HSE06 on r2SCAN geometries run on low-density a-InGaZnO₄ (ρ = 5.24 g/cm³), O atom (neighbours Ga at 1.75 Å (which has 3 O), Ga at 1.90 Å (4 O), Zn at 1.96 Å (4 O); 2.95 Å from the defect) at an O vacancy (charge +2; the missing O was bonded to 2 In and 1 Ga; nearest metals In at 2.4 Å, Ga at 2.5 Å, In at 2.6 Å, Ga at 3.2 Å and In at 3.4 Å) (remark: such values missed their lab check; a learned potential made the glass) finished: quadrupole coupling C_Q of ¹⁷O = -5.38 MHz, field-gradient asymmetry η = 0.77